Calculated properties

| Crystal | Space group | Case | Method | Remark | Result |
|---|---|---|---|---|---|
| acac loss from adsorbed Ru(acac)2(CO)2, giving Ru(acac)(CO)2* and acac*, over Ru(0001) at a precoverage of 5.0 O atoms per nm² | - | 1.59 nm² cell, acac: acetylacetonate | optB88-vdW//rev-vdW-DF2 | the same calculation in rev-vdW-DF2 missed its lab check on clean surfaces' barriers; a lower path may have been missed; any barrier to entering the layer is left out; DFT didn't follow the whole path | ETS relative to the gas-phase reactant -1.88 eV |
| CH3CH2I on Cl-precovered Mo(110) (8.9 Cl/nm²) | - | slab cell with a surface area of 1.12 nm² | rev-vdW-DF2 | this method missed its lab check on clean surfaces; it binds differently on the clean surface | change in adsorption energy relative to the clean surface (positive = weaker binding) 1.08 eV |
| NH2/H-terminated Si(100)-(2×1) (one of each per dimer, all NH2 on the same side of the dimer row) | - | C atom (bonded to 2 H, C and Ga; one of 3 alike) of intact adsorbed GaEt3, surface concentration Γ = 0.85 nm⁻² | PBEsol ΔSCF on r2SCAN+rVV10 geometries | its lab check passed, but had no case like this | C 1s core ionization energy (relative to the vacuum level of the surface with no adsorbate, calibrated using one experimental peak) 287.53 eV |
| polar orthorhombic (Pca21) HfO2 with Ca on 3.12% of the cation sites and Mo on 3.12% of the cation sites | - | stress-free, one quasi-random Hf30CaMoO64 cell | r2SCAN+rVV10 | - | effective coordination number of calcium 6.8; mean bond length at Ca sites 2.291 Å; effective coordination number of hafnium 6.7; mean bond length at Hf sites 2.129 Å; effective coordination number of molybdenum 6.1; mean bond length at Mo sites 1.965 Å |
| wurtzite AlN with Zn on 16.7% of the cation sites and Hf on 16.7% of the cation sites | - | (0001) film at +1% biaxial strain, one quasi-random Al32Zn8Hf8N48 cell, uniform polarization reversal through the layered hexagonal structure | r2SCAN+rVV10 | - | transition-state volume per cation 20.76 Å3; transition-state c/a ratio 1.402; calculated energy band gap (at the transition state) 1.20 eV |
| bixbyite In2O3 | - | defect pair of a Hf-on-In substitution and an O-site vacancy, In site with 6 O ligands, mean bond length 2.19 Å, net spin moment 0 μB when the charge is +3 and 1 μB when it is +2 | r2SCAN | the pair isn't bound at some charges; the host also self-traps holes; such values missed their lab check | full width at half maximum of the emission band at 0 K for hole capture at charge +2 0.39 eV |
| IrSi | Pnma | nickel impurity atoms dissolved, chemical potentials bounded by the elemental phases or spontaneous vacancy formation, competing compounds not considered | PBEsol on r2SCAN geometries | the same calculation in r2SCAN missed its lab check; this route is in doubt | activation energy for Ir-vacancy-mediated diffusion at equilibrium under Ir-rich conditions, referenced to the most stable site 4.83 eV; Q (V_Si mechanism, equilibrium, Ir-rich, from the most stable site) 3.88 eV; Q (V_Ir mechanism, equilibrium, Si-rich, from the most stable site) 3.38 eV; activation energy for Si-vacancy-mediated diffusion at equilibrium under Si-rich conditions, referenced to the most stable site 8.25 eV |
| Ru on an Al site at the Σ9 (221)[1-10] symmetric tilt grain boundary of CsCl-structured NiAl | - | on the most open Al site of the GB, 1 solute/0.74 nm² | r2SCAN | not checked against measurements | segregation energy E_seg (zero: solute substituting in bulk NiAl, negative: bound) -0.34 eV |
| ceria (CeO2) | Fm-3m | interstitial Pd | G₀W₀@r2SCAN + r2SCAN relaxation energies | a lower state may be missing; less sure for a partly filled d or f shell; r2SCAN misplaces the host's 4f levels; a charge may not be stable; the host's gap may be too narrow; not converged with the cell's size; not checked against measurements | ε(3+/2+) − Ev 1.04 eV |
| antipolar orthorhombic (Pbca) ZrO2 where Sc occupies 6.25% of the cation sites and the O sublattice has 1.56% compensating and 3.12% uncompensated vacancies | - | fully relaxed Zr30Sc2O61 supercell, one special quasi-random structure | r2SCAN+rVV10 | not checked against measurements | smallest pseudocubic lattice constant 5.032 Å; intermediate pseudocubic lattice parameter 5.073 Å; longest pseudocubic lattice parameter 5.247 Å |
| amorphous In-Zn oxide (In:Zn = 1:5) | - | O atom (bonded to 4 Zn; to 1 In and 3 Zn without the defect; 3.93 Å from the defect) at an O vacancy with one H 3.5 Å away (charge -1; as H on metal; the missing O was bonded to 1 In and 3 Zn; the metals nearest to the vacant site are In at 1.6 Å, Zn at 1.9 Å, Zn at 2.6 Å, Zn at 2.6 Å and Zn at 3.0 Å) | r2SCAN | such values missed their lab check; a learned potential made the glass; metals trap two of the electrons, and in HSE06 such forms are almost never as stable as charge +1; includes a lasting rearrangement of the glass | ¹⁷O QCC (C_Q) -2.14 MHz; electric field gradient asymmetry parameter 0.64 |
| aqueous conversion of [Bi(C5H7O2)(OH)(H2O)2]⁺ (roughly square pyramidal, singlet, ligand bound by 2 carbonyl O) to [Bi(C5H7O2)(OH)(H2O)]⁺ (seesaw, singlet, ligand bound by 2 carbonyl O) | - | balanced by liquid water; ligand, in any protonation state: acetylacetonate | PBE0-D3(BJ)/SMD//B3LYP-D4 with no outer waters | not checked against measurements | standard free energy change ΔG° at 25 °C -2.1 kJ mol⁻¹ |
| clean, dimerized Si0.5Ge0.5(100) with p(2x2) dimer buckling | - | Al atom (bonded to 3 Cl, and to Ge of the surface) of intact adsorbed AlCl3, surface concentration Γ = 0.82 nm⁻² | r2SCAN ΔSCF on r2SCAN+rVV10 geometries | not checked against measurements; one random arrangement of the alloy | Al 2p3/2 binding energy shift relative to Al bonded to 3 Cl in gas-phase AlCl3 -3.22 eV; initial-state Al 2p3/2 chemical shift referenced to Al bonded to 3 Cl atoms in the free AlCl3 molecule -0.80 eV; Al 2p3/2 core-level shift minus its initial-state part, relative to Al bonded to 3 Cl in gas-phase AlCl3 -2.42 eV |
| the reaction Al(hfac)* → Al* + hfac* on Cu(111) | - | hfac: hexafluoroacetylacetonate | rev-vdW-DF2 | this method puts whole depositions too far uphill | reaction energy at infinite separation of the adsorbed species 2.15 eV |
| zinc-blende GaAs | - | defect pair of an As antisite on the Ga site and a Sn-on-Ga substitution, charge 0, spin 1/2, about Cs symmetry, nucleus: As with 3 As at 2.51 Å, part of the defect and with the most spin | DD-PBE0 on HSE06 geometries | - | CQ(⁷⁵As) -186 MHz; Voronoi spin population of the atom 0.334 electrons |
| HNMe2 adsorbed on AlN(10-10), with one OH on each top Al and one H on each top N | - | adsorbed as the whole molecule, 1.08 per square nanometre | RPBE-D3//r2SCAN+rVV10 | not checked against measurements; the surface is metastable, as it has a lower form | Ead (negative values indicate attraction to the surface) -0.60 eV |
| pristine Rh(111) | - | band of the antisymmetric Rh-O stretch of O bonded to C and three Rh (mixed with the skeletal bend at Rh bonded to O and 9 Rh; 2 modes per cell) at the reacting site before the step OMe* → O* + CH3* (earlier: OMe is adsorbed alone), 1.0 nm² per periodic cell | r2SCAN+rVV10 | - | mean bond length ⟨r⟩ of the stretching bonds 2.125 Å; Cartesian interatomic force constant along the bond 4.7 eV/Å²; participation of the named motion in the band 64 % |
| Ir(CH2CHCH2)3 adsorbed on the Ir(111) surface precovered with 5.6 × 10^14 NH/cm² | - | slab cell with a surface area of 1.61 nm² | rev-vdW-DF2 | the layer has a lower arrangement that the search missed; the search may have missed a lower arrangement of the layer | q_ads (Bader) 0.03 e; ΔΦ_ads -0.01 eV; harmonic ν_max of the adsorbate 3108 cm^-1 |
| wurtzite GaN | - | Ru-on-Ga substitution, charge -1, spin 2, about Cs symmetry, nucleus: Ru with 4 N at 2.13 to 2.16 Å, part of the defect and with the most spin | HSE06 | the ground state is unsure | Voronoi spin population of the atom 3.052 electrons; s-orbital spin population in the atom's PAW sphere 0.011 electrons; p-projected spin magnetization within the atom's PAW sphere 0.062 electrons; Nd↑ − Nd↓ in the atom's PAW sphere 2.642 electrons; f component of the site's PAW-sphere spin magnetisation 0.001 electrons |
| siloxane-bridged bare (0001) termination of α-quartz SiO2 | - | surface Si atom (bonded to 4 O, and to O of the adsorbate; 0.3 Å below the adsorbate-free surface's top heavy atom) beside intact adsorbed AlMe2(OiPr), surface concentration Γ = 0.70 nm⁻² | HSE06 ΔSCF on r2SCAN+rVV10 geometries | its lab check passed, but had no case like this | Si 2p3/2 core ionization energy (relative to the vacuum level of the surface with no adsorbate, calibrated using one experimental peak) 109.13 eV; ΔEB(Si 2p3/2) relative to the substrate line 0.10 eV |
| HfO2 | Pca21 | Mg on Hf's site next to Si on Hf's site, charge -1, spin 1/2, about C1 symmetry, nucleus: Hf with 7 O at 2.05 to 2.32 Å, 3.45 Å from the atom with the most spin | PBEsol on HSE06 geometries | this charge is never the stable one; the electron may be partly the host's own; the isotropic part lacks core polarization | isotropic component of the ¹⁷⁷Hf hyperfine tensor -6.45 MHz; dipolar ¹⁷⁷Hf hyperfine coupling constant T (A∥ = a_iso + 2T) 0.14 MHz |
| the reaction Ni(tmeda)Cl2(g) + 8/3 SiH3N(CH3)2(g) → NiSi2(s) + tmeda(g) + 2/3 SiHCl3(g) + 8/3 HN(CH3)2(g) + 7/3 H2(g) | - | tmeda: tetramethylethylenediamine | r2SCAN+rVV10//rev-vdW-DF2 | this method missed its lab check, putting depositions too far uphill | reaction energy from total electronic energies -1.02 eV; thermodynamic driving force as ΔG of reaction at 200 °C, each gas at 1 bar -2.84 eV; thermodynamic driving force as ΔG of reaction at 300 °C, each gas at 1 bar -3.21 eV; thermodynamic driving force as ΔG of reaction at 400 °C, each gas at 1 bar -3.58 eV |
| ScCl3 adsorbed on Al/Sc-terminated Al3Sc(111) precovered with 3.4 CH3CH(CH2)CH3 per nm² | - | 1.16 nm² cell | optB88-vdW//rev-vdW-DF2 | the same calculation in rev-vdW-DF2 missed its lab check on clean surfaces; the layer rearranges into a higher form than its reference, and a lower one may exist | adsorption energy, with more negative values meaning stronger binding -1.46 eV; change in adsorption energy relative to the clean surface (positive = weaker binding) 1.60 eV |
| unbroken Zr-O bond near the interface of monoclinic ZrO2(001) on top of amorphous SiO2 | - | 0.3 Å into the monoclinic ZrO2 from interface 1, total charge 0, reaction: Zr-O + H2 → Zr-H + H-O | HISS + transition-state theory with a kT/h prefactor | one path at one site in one model; not checked against measurements | log10(kf/s⁻¹) with zero-point energy correction at 125 °C -9.6; log10(kf/s⁻¹) with zero-point energy correction at 400 °C -0.2; log10 of the ZPE-corrected reverse rate constant in s⁻¹ at 125 °C 6.4; log10 of the ZPE-corrected reverse rate constant in s⁻¹ at 400 °C 9.3 |